Simulation summary

According to r2SCAN, an O atom (bonded to 1 Ga and 3 Zn; 2.95 Å from the defect) at an O vacancy (charge 0; the missing O was bonded to 2 Ga and 1 Zn; nearest metals Ga at 1.4 Å, Ga at 1.6 Å, Zn at 1.7 Å, Zn at 3.3 Å and Zn at 3.4 Å) in a-GaZnO (Ga:Zn = 1:5) (remark: not checked against measurements; a learned potential made the glass; with the core hole its sign may differ) has an initial-state O 1s binding energy relative to the average for oxygen in the defect-free film of 0.42 eV and an initial-state ΔBE(O 1s) vs. the same atom without the defect of -0.06 eV. According to PBEsol ΔSCF on r²SCAN+rVV10 geometries, a Hf atom (bonded to 4 Br, and to 3 O of the surface) of intact adsorbed HfBr4 on amorphous Al2O3 with 7.2 OH per nm² (coverage 0.90 per nm²) (remark: not checked against measurements; one small patch, and a learned potential made the glass; the surface is metastable, as it has a lower form; a bond of the surface opens; less sure for a transition metal in a compound) has a ΔBE(Hf 4f7/2) vs. gas-phase HfBr$_{4}$ (reference Hf bonded to 4 Br) of -1.82 eV. According to PBE0-D3(BJ)//ωB97X-D3(BJ), bond breaking in a free WF molecule to give neutral W and F atoms (remark: not checked against measurements; a ground state's spin is unsure) has a 0 K bond dissociation energy of 5.25 eV. According to HSE06 ΔSCF on r²SCAN+rVV10 geometries, a Cl atom (bonded to Si; Cl-Si 2.08 Å) of intact adsorbed SiCl4 on bare, unpassivated amorphous InGaZnO$_{4}$ (areal coverage of 0.86 per square nanometer) (remark: its lab check passed, but had no case like this; one small patch, and a learned potential made the glass; at best metastable, as a reacted form is lower) has a Cl 2p3/2 core-level binding energy (CLBE, from the surface's pre-adsorption vacuum level, aligned to one measured peak) of 204.75 eV. At the rev-vdW-DF2 level, one Ru atom on free-standing monolayer 1H-NbS2 with one S vacancy in the upper face (where it lands from above) (remark: the same calculation in r2SCAN+rVV10 missed its lab check) shows a height relative to the layer mid-plane (negative below) of 1.65 Å. At the RPBE//rev-vdW-DF2 level, CH$_{3}$C(CH)CHC(C)CH$_{2}$(ads) → CH$_{3}$C(C)CHC(C)CH$_{2}$(ads) + H(ads) on the Ru(10$\bar{1}$5) surface shows an activation energy from the adsorbed reactant of 0.65 eV. At the LDA level, CuInP$_{2}$S$_{6}$-structured CuInP$_{2}$S$_{6}$ in the monolayer limit (P$_{up}$ state at a biaxial strain of +1%, relaxed from a polar geometry) (remark: not checked against measurements) shows a calculated band gap of 1.69 eV. At the r²SCAN+rVV10 level, the reaction Si2H6(g) → SiH3* + SiH3* (dissociative adsorption; SiH3 goes to the Ge atom and SiH3 to the Si atom) at the two atoms of one dimer (bare Ge and bare Si) on otherwise H-passivated Ge(001)-2×1 surface (2.56 nm² supercell) (remark: not checked against measurements) shows a ΔE$_{ads}$ before reaction (negative if bound) of -0.53 eV and a reaction energy relative to the separated reactants of -2.35 eV. At the PBEsol level, o-ZrO$_{2}$ (Pca2₁, polar) (epitaxially strained to the (001) plane of the polar phase at -1% biaxial strain, in its own lowest-energy orientation) (remark: not checked against measurements) shows a shortest edge length of the pseudo-cubic unit cell of 5.000 Å, a median of the three pseudocubic lattice parameters of 5.105 Å and a longest pseudocubic lattice parameter of 5.204 Å. At the RPBE level, vacant O site near the boundary between non-crystalline HfO$_{2}$ and non-crystalline InGaZn$_{4}$O$_{7}$ (0.6 Å into the amorphous InGaZn4O7 from interface 1, total charge 0, reaction: the O vacancy + H2 → 2 H on its cations) (remark: one path at one site in one model; the H2 is bound to the site; the products have a lower arrangement; not checked against measurements) shows a back-reaction barrier, E$_{b}$,rev of 1.40 eV. At the r²SCAN with HSE06 band edges level, a Sc substitutional on Ca (Sc$_\text{Ca}$) in fluorite CaF$_{2}$ (chemical potentials referenced to the elemental phases) (remark: not checked against measurements) shows a defect formation energy at mid-gap of -0.74 eV and a most stable charge state with the Fermi level at midgap of 1 e. According to harmonic transition-state theory on rev-vdW-DF2, Mo(PF$_{3}$)$_{2}$(ads) → Mo(PF$_{3}$)(ads) + PF$_{3}$(ads) on Mo(110) (remark: this method missed its lab check on barriers; only an estimate, as no saddle converged) has a lg(k$_{fwd}$/s⁻¹) at 200 °C of 8.1, a lg(k$_{fwd}$/s⁻¹) at 300 °C of 8.8, a lg(k$_{fwd}$/s⁻¹) at 400 °C of 9.3 and a log10 k$_{b}$ (s⁻¹ per site, unit coverages) at 300 °C of 11.9. According to rev-vdW-DF2, an ordered monolayer of the alkyne C14H26 (Si-H* + R-C≡CH → Si-CH=CHR*, R = dodecyl) on H–Si(100)-2×1 (two H per dimer, one on each Si) (2-molecule cell, 3.38 molecules/nm²) (remark: this kind of calculation missed its lab check; such changes were mostly too negative) has a work function change upon coating (vacuum level shift, no band bending) of -0.86 eV. At the optB86b-vdW on r²SCAN geometries level, Si diffusion by exchange with a vacancy in Zr (No. 194) (substituting for Zr, as a complex with a vacant Zr site) (remark: the same calculation in r2SCAN missed its lab check on differences between solutes) shows an E$_{a}$ for diffusion, equilibrium c$_{v}$ of 3.25 eV and an E$_{a}$ for diffusion at constant c$_{v}$ of 1.08 eV. At the r²SCAN+rVV10 level, erbium-doped zinc blende GaN, 16.7 at.% on the cation sublattice (fully relaxed, single Ga$_{40}$Er$_{8}$N$_{48}$ SQS) shows an average QTAIM atomic charge of Ga of 1.63 e, an average QTAIM atomic charge of Er of 1.90 e and an average QTAIM atomic charge of N of -1.67 e. According to HSE06 + transition-state theory with a kT/h prefactor, an N vacancy near the interface of Al2O3 on GaN(0001) (1.5 Å into the GaN from interface 1, the Ga face, (0001), of GaN against Al2O3, total charge +2, reaction: H in the N vacancy → the vacancy + H on a nearby anion) (remark: one path at one site in one model; more than one step, with one saddle converged; not checked against measurements) has a log10(k$_{forward}$ [s⁻¹]), ZPE included, at 125 °C of -1.5, a log10(k$_{forward}$ [s⁻¹]), ZPE included, at 400 °C of 4.6, a log10(k$_{reverse}$ [s⁻¹]) at 125 °C, incl. ZPE of 1.1 and a log10(k$_{reverse}$ [s⁻¹]) at 400 °C, incl. ZPE of 6.2. At the CCSD(T)//ωB97X-D3(BJ) level, gaseous SOBr (name: bromooxosulfur) (remark: not checked against measurements) shows a vertical IP of 9.40 eV, an adiabatic ionisation energy of 9.30 eV and an EA_vert of 1.64 eV. At the scalar-relativistic r²SCAN level, a pair of neutral Si and Re atoms in vacuum (screened-to-unscreened ratio of the internuclear potential, for the lowest state found) (remark: not checked against measurements; lacks spin-orbit coupling, which matters here) shows a Coulomb screening function at an internuclear distance of 0.9 Å of 0.0111, a Coulomb screening function at an internuclear distance of 1 Å of 0.00770, a Coulomb screening function at an internuclear distance of 1.1 Å of 0.00534, a Coulomb screening function at an internuclear distance of 1.2 Å of 0.00371, a Coulomb screening function at an internuclear distance of 1.3 Å of 0.00253 and a Coulomb screening function at an internuclear distance of 1.4 Å of 0.00166. At the r²SCAN + SOC level, LuNiB$_{4}$ (No. 55) (r²SCAN meta-GGA geometry, axes labelled b, a, c from longest to shortest) shows a Sharvin conductance per unit area through the (111) plane of 0.535 ×10¹⁵ S/m². At the rev-vdW-DF2//r²SCAN+rVV10 level, EtSH adsorbed on aminated monoclinic HfO2(001), with 3.8 bridging NH2 and 3.8 bridging OH per nm² (coverage 0.95 per nm², intact) (remark: not checked against measurements; the surface is metastable, as it has a lower form) shows a binding energy to the surface (negative if bound) of -0.57 eV. At the rev-vdW-DF2 level, the sublimation Mo2Cl10(s) → Mo2Cl10(g) (molecular crystal, space group C2/m, 3 formula units per primitive cell) (remark: this method missed its lab check on differences between like compounds; the crystal's electronic state is unsure) shows a zero-point energy change on sublimation of -2.1 kJ/mol. At the HSE06 level, P on Si's site in ZrSiO4 (I41/amd) (in its lowest form at each charge) (remark: not checked against measurements) shows a formation enthalpy change ΔH$_{f}$ of the defect (q = -1, E$_{F}$ = E$_{VBM}$) at -1.5% hydrostatic volumetric strain of 105 meV, a formation enthalpy change ΔH$_{f}$ of the defect (q = -1, E$_{F}$ = E$_{VBM}$) at +1.5% hydrostatic volumetric strain of -117 meV, a strain-induced shift in formation energy under -2% in-plane biaxial strain on (001), q = -1, E$_{F}$ = E$_{VBM}$ of 31 meV, a strain-induced shift in formation energy under +2% in-plane biaxial strain on (001), q = -1, E$_{F}$ = E$_{VBM}$ of -76 meV, a change in defect formation energy at -1% strain under uniaxial stress along [100] for charge state -1, most favorable orientation, Fermi level at the VBM of 3 meV and a change in defect formation energy at +1% strain under uniaxial stress along [100] for charge state -1, most favorable orientation, Fermi level at the VBM of -14 meV. At the r2SCAN level, Si-site P at the (131) twin boundary in the C54 phase of TiSi$_{2}$ (1 solute atom per 0.73 nm², axes chosen with a < b < c) (remark: not checked against measurements) shows a ΔW$_{sep}$ per solute atom (Rice-Wang), as-cleaved solute site, negative for embrittlement of -0.33 eV, a change in work of separation per area, solute retained at the site exposed by cleavage of -0.07 J/m^2 and a free-surface segregation energy ΔE$_{seg}$^FS in TiSi$_{2}$, relative to the solute on a substitutional bulk site, with the solute where cleavage leaves it (negative = segregation favored) of -0.43 eV. At the r2SCAN level, polar Pca2₁ Hf$_{0.5}$Zr$_{0.5}$O$_{2}$ containing Al on 6.25% of cation sites together with compensating O-site vacancies on 1.56% of O sites (single-domain (001) epitaxial film at -2% in-plane biaxial strain, single Hf$_{15}$Zr$_{15}$Al$_{2}$O$_{63}$ SQS, 1 ∥ long axis, 3 ∥ polarization defined relative to the fluorite phase) (remark: not checked against measurements) shows a stiffness tensor element c$_{44}$ of 70 GPa, a stiffness tensor element c$_{55}$ of 69 GPa and a stiffness tensor element c$_{66}$ of 117 GPa.